With r²SCAN, we obtain for Nb2Mn3Sn (space group P63/mmc) a normalized volume derivative of the magnetic moment, (V/M)(dM/dV) of 1.28 and a bulk modulus under hydrostatic loading of 120 GPa.